Calculated properties

- Na2TiOS2 (space group P21/c): G0W0 from r2SCAN calculated smallest direct gap from G0W0 with spin-orbit coupling 4.53 eV, lowest direct bandgap relative to the fundamental bandgap (one-shot GW with spin-orbit interaction) 0.00 eV
- half-Heusler TiCoSb: G0W0 from r2SCAN (with r2SCAN's spin-orbit coupling added) calculated smallest direct gap from G0W0 with spin-orbit coupling 1.88 eV, lowest direct bandgap relative to the fundamental bandgap (one-shot GW with spin-orbit interaction) 0.57 eV